DFT results

* MgZn2F6 [P42/mnm], (100) surface, ending in 3 F over MgZn2: r2SCAN position of filled surface states above the valence band edge 0.29 eV, isotropic surface stress f (tensile positive) 0.8 N/m
* CsCl-type ThBi, (100) surface, outermost layer a half-occupied layer of Th, subsurface Bi: r2SCAN+rVV10 workfunction 3.06 eV
* Pd2OCl2 [I41/amd], (112) surface, outermost layer Cl, subsurface a half-occupied layer of Pd and PdO, from the bulk band edges: HSE06 ionization potential 6.49 eV
* SrCu2(SeO3)2Cl2 [P21], (001) surface, outermost layer Cu, subsurface SeO2Cl, from the bulk band edges: r2SCAN EA 5.54 eV
* BaMoO3(SeO3) [P21/c], oxygen-site vacancy, 4e site at (0.11, 0.61, 0.0), most favorable growth conditions for the defect: r2SCAN with HSE06 band edges (remark: further charges may be stable; From another starting structure this defect rearranged the whole cell, so a lower form exists, its energies are upper limits, and its levels may be wrong) defect formation energy of the +2 charge state for E_F at the valence band edge -2.98 eV, defect formation energy of the +1 charge state for E_F at the valence band edge -1.13 eV, defect formation energy of the 0 charge state for E_F at the valence band edge 1.32 eV
* Gd0.5Y0.5VO3 [Pnma], random alloy: HSE06 theoretical band gap E_g 2.38 eV
* Ti9SnO20 [C2/m], neutral oxygen-site vacancy, 4i, frac. coords. 0.06 0 0.25, μ_O at the O-rich limit: r2SCAN energy of formation 4.18 eV
* Tb3NiSi2 [Pnma], (100) surface, outermost layer Si, subsurface Tb: r2SCAN specific surface energy 1.31 J m⁻²